Simulation summary

Formula & Symmetry & Case & Method & Remark & Smallest-magnitude principal component of the indium-115 hyperfine interaction [MHz] & A(¹¹⁵In) principal value (second largest in magnitude) [MHz] & Largest-magnitude principal component of the indium-115 hyperfine interaction [MHz] \\
\hline
cubic indium phosphide & F$\bar{4}$3m, No. 216 & Se-vacancy pair (Se$_{P}$–V$_{P}$), charge +1, spin 1/2, about C1 symmetry, nucleus: In with 2 P at 2.62 to 2.70 Å, 1 Se at 3.10 Å and 2 In at 3.14 to 3.29 Å, 3.14 Å from the atom with the most spin & HSE06 & this charge is never the stable one; the isotropic part lacks core polarization & -350 & -522 & -536 \\